According to r2SCAN ΔSCF on r2SCAN+rVV10 geometries, a C atom (in C4H10AlO; bonded to 3 H and C; one of 2 alike) of reacted AlMe2(OiPr) (split into C4H10AlClO (with Cl from the slab, with no bond to the surface) and CH3 (on Ge)) on Si0.5Ge0.5(100)-(2×1), with one Cl on each dimer atom (coverage 0.82 per nm²) (remark: its lab check passed, but had no case like this; one random arrangement of the alloy; other products may be lower) has an E_B(C 1s) (adsorbate-free surface E_vac = 0, calibrated to one experimental line) of 289.50 eV.

According to r²SCAN, cubic BN (F-43m) with Ge at 1.56% of the N positions and a dopant density of 1.3 × 10²¹ /cm³ (neutral dopants in a periodic supercell, lattice constants fixed at the undoped r2SCAN values, 3m site symmetry, without SOC) (remark: not checked against measurements; another form is close in energy, and other methods may prefer it) has a majority-spin energy shift due to doping of the lowest-lying state of the split conduction band bottom of -0.068 eV, a spectral weight of the lowest majority-spin level of the split conduction band minimum of 32 %, a ΔE on doping (2nd-lowest sublevel of the split CB edge, majority spin) of 0.037 eV and a majority-spin weight of the second-lowest level split from the CBM of 66 %.

According to HSE06 ΔSCF on r2SCAN geometries, an In atom (with a share of the trapped electrons; neighbours O at 2.13, 2.15, 2.25 and 2.25 Å; nearest metal In at 2.81 Å; 1.94 Å from the defect) at an O vacancy holding one H (charge -1; as H on metal; the missing O was bonded to 3 In and 1 Zn; nearest metals In at 1.9 Å, In at 2.1 Å, In at 2.6 Å, Zn at 2.7 Å and In at 2.9 Å) in amorphous In-Zn oxide (In:Zn = 2:1) (remark: not checked against measurements; a learned potential made the glass; it may ionize in a larger cell; metals trap two of the electrons, and in HSE06 such forms are almost never as stable as charge +1; without the cell's charged background, about 0.2 eV higher per unit of positive charge) has an E_B(In 3d) − ⟨E_B(In 3d, defect-free film)⟩ of -0.24 eV.

According to binary-encounter-Bethe (BEB) theory on Hartree-Fock orbitals with an ωB97M-V threshold, gaseous SbH2(OtBu) (name: (tert-butoxo)dihydridoantimony) (remark: not checked against measurements) has a total electron-impact ionization cross section at 10 eV of 0.125 Å², a total electron-impact ionization cross section at 12 eV of 0.656 Å², a total electron-impact ionization cross section at 15 eV of 2.19 Å², a total electron-impact ionization cross section at 20 eV of 5.93 Å², a total electron-impact ionization cross section at 30 eV of 11.4 Å² and a total electron-impact ionization cross section at 50 eV of 15.9 Å².

At the r2SCAN+rVV10 level, polar Pca2₁ HfO₂ with cation-site fractions of 6.25% Ba and 12.5% Nb (zero external stress, random alloy modelled by one Hf₂₆Nb₄Ba₂O₆₄ SQS) (remark: not checked against measurements) shows a tr(ε_∞)/3 of 4.98.

At the r2SCAN-D4/SMD//B3LYP-D4 level, aqueous Sn-O scission with HF as the etching species (Sn(OH)₂F-OSn(OH)₃ cluster for SnO₂) (microsolvated by 3 extra waters, 1 mol/L etchant, metal binds the entering ligand first) (remark: this method missed its lab check; the change with temperature is unreliable; the metal has fewer neighbors than in many solids, so may react far more easily than its film; the metal may hold too few waters; ωB97M-V's barriers on metals are below measured ones; forms with a further bridge, which can be much lower, were left out) shows a common logarithm of the transition-state theory (TST) rate per bond per second in 1 molar etchant at 80 °C of 4.5.

According to r2SCAN ΔSCF, Li on Al's site next to a vacancy of N in wurtzite AlN (P63mc) (charge +1, atom: N with 3 Al at 1.81 to 1.84 Å and 1 Li at 1.92 Å, 1.9 Å from the defect) (remark: such values missed their lab check) has a binding-energy shift of the N 1s photoemission peak from its position in the defect-free material of -0.86 eV, an initial-state component of the nitrogen 1s XPS chemical shift, referenced to the defect-free host of -0.80 eV and a final-state relaxation contribution to the N 1s BE shift from the perfect-lattice value of -0.06 eV.

According to HSE06//r2SCAN+rVV10, the reaction HCl(g) → HCl(surface, split or whole) on initially clean TiO₂-terminated tetragonal SrTiO₃(001) slab with 5.0 HCl per square nanometre adsorbed (1.21 nm^2 surface supercell) (remark: not checked against measurements; a rebuilt layer, which a real surface needn't reach) has a mean ΔE_rxn from zero up to this coverage of -1.50 eV and a mean ΔE_rxn from 2.5 nm⁻² up to this coverage of -1.40 eV.